Computed values

The (11-20) facet of trigonal Co₂NiCu₃ [P3m1, No. 156] (7.4-Å-thick slab) was studied in r2SCAN, where its net magnetization equals 0.73 μB/atom.
Within r2SCAN, a neutral C-on-Mo antisite in MoSiC2 [R3m] (28-atom cell) (remark: doubtful: the average over energy may be far from the value at the Fermi level itself, and can even change the other way) is found to have an electronic density of states near the Fermi level (within about 0.4 eV) of 0.391 states/eV per atom.
Within r2SCAN+D3(BJ), the (100) facet of orthorhombic perovskite scandium orthoaluminate (5.2-Å-thick slab) is found to have an electron affinity χ of 2.51 eV.
triclinic Al₂Se₂S [P1, No. 1] was studied in vdW-DF-cx (remark: doubtful: it includes the strain energy of another functional's geometry), where its heat of formation equals -0.97 eV/atom.